Calculated properties

Task: estimate the PBEsol result for CuLiCo2O8 in Immm.
Answer: average bond length from Li to its 6 closest atoms 1.936 Å

Task: estimate the PBEsol result for NaLi2S3 in Amm2.
Answer: average bond length from Li to its 6 closest atoms 2.684 Å

Q: What does PBEsol give for Ag2LiNaCl4 in Pmm2?
A: The average bond length from Li to its 6 closest atoms is 2.663 Å.

Task: estimate the PBEsol result for Na3Li3Cl4Br2 in C2/m.
Answer: average bond length from Li to its 6 closest atoms 2.682 Å and average bond length from Na to its 6 closest atoms 2.798 Å